Calculated properties

Calculations on CrTi4TaO12 [Cmmm] with HSE yield a D_calc of 5.42 g/cc and an energy relative to competing phases of 23 meV/atom.

With r2SCAN+U+rVV10, we obtain for Sr3CuO2(O2)2 [P21/c] a D_calc of 4.97 g/cc and an energy relative to competing phases of 44 meV/atom.

With r²SCAN, we obtain for AsB₂Fe₅ [I4/mcm] a D_calc of 7.55 g/cc, an energy relative to competing phases of 52 meV/atom, a cohesive energy of 4.98 eV atom⁻¹ and a density of states at the Fermi energy of 0.43 per eV per atom.

Calculations on bismuth(III) sulfide [R-3m] with r2SCAN+rVV10 yield a D_calc of 6.52 g/cc, an energy relative to competing phases of 33 meV/atom and a cohesive energy of 3.29 eV atom⁻¹. Experiment gives Bi2S3 (Pnma) a cohesive energy of 2.89 eV per atom (heats of formation). Experiment gives Bi2S3 (bismuthinite, stibnite type, Pnma) a density of 6.8081 g/cm³ (299 K, X-ray diffraction).

Calculations on FeIrAl2 [I4/mmm] with r²SCAN yield a D_calc of 9.59 g/cc, an energy relative to competing phases of 14 meV/atom, a cohesive energy of 5.41 eV atom⁻¹ and a density of states at the Fermi energy of 0.21 per eV per atom.

Calculations on Cu₆IrO₈ [P-1] with r²SCAN yield a D_calc of 7.17 g/cc, a cohesive energy of 4.25 eV atom⁻¹ and a density of states at the Fermi energy of 0.126 per eV per atom.

With r2SCAN+rVV10, we obtain for Al4Sb3As [Pmn21] a D_calc of 4.15 g/cc, an energy relative to competing phases of 19 meV/atom and a cohesive energy of 3.61 eV atom⁻¹.

With r²SCAN, we obtain for Y9ON6F5 [Cm] a D_calc of 5.58 g/cc, an energy relative to competing phases of 49 meV/atom, a cohesive energy of 6.30 eV atom⁻¹ and a density of states at the Fermi energy of 0.14 per eV per atom.

Calculations on tetragonal strontium magnesium tungstate with r2SCAN+rVV10 yield a D_calc of 6.51 g/cc, an energy relative to competing phases of -59 meV/atom and a cohesive energy of 6.19 eV atom⁻¹.

With vdW-DF-cx, we obtain for H₂O₆Sc₂SeY₂ [R-3m] a D_calc of 4.55 g/cc and an energy relative to competing phases of 69 meV/atom.

With DFT-LDA, we obtain for Mn₄Pt₅ [I4/mmm] a D_calc of 16.39 g/cc and a density of states at the Fermi energy of 0.49 per eV per atom.

Calculations on GdH₆K₂Li [Fm-3m] with r2SCAN+rVV10 yield a D_calc of 2.64 g/cc, an energy relative to competing phases of 169 meV/atom and a cohesive energy of 2.51 eV atom⁻¹.